First-principles data

Y3NiIn5 (space group P31m), neutral yttrium monovacancy, 27-atom cell by r2SCAN -> mean outward shift of the defect site's first shell of neighbours -0.063 Å, largest shift of a host atom 0.160 Å
ordered Ga0.125Al0.875P (space group P3m1), neutral aluminum antisite on the gallium site, 64-atom cell by r2SCAN -> mean outward shift of the defect site's first shell of neighbours 0.001 Å, largest shift of a host atom 0.002 Å
Y4Co3Zn (space group Pmm2), neutral yttrium monovacancy (next to 5 Co and 2 Zn), 32-atom cell by r2SCAN -> mean outward shift of the defect site's first shell of neighbours 0.010 Å, largest shift of a host atom 0.190 Å
Y2Au4ZnGa3 (space group P-4m2), neutral gallium monovacancy (5-fold site), 30-atom cell by r2SCAN -> mean outward shift of the defect site's first shell of neighbours -0.271 Å, largest shift of a host atom 0.513 Å
MgMo4Ir5 (space group P4/mmm), neutral molybdenum monovacancy (site 2 of 2), 40-atom cell by r2SCAN -> mean outward shift of the defect site's first shell of neighbours -0.054 Å, largest shift of a host atom 0.182 Å
Y3HfNi8 (space group R3m), neutral yttrium monovacancy (next to 12 Ni and 4 Y), 36-atom cell by r2SCAN -> mean outward shift of the defect site's first shell of neighbours -0.065 Å, largest shift of a host atom 0.690 Å
InBi4Se7 (space group P-3m1), neutral selenium monovacancy (site 3 of 4), 36-atom cell by r2SCAN+D3(BJ) -> mean outward shift of the defect site's first shell of neighbours -0.186 Å, largest shift of a host atom 0.187 Å
Ta2NbNi3Al6 (space group Cm), neutral tantalum monovacancy (next to 7 Al, 5 Ni and 2 Ta), 36-atom cell by r2SCAN -> mean outward shift of the defect site's first shell of neighbours -0.040 Å, largest shift of a host atom 0.249 Å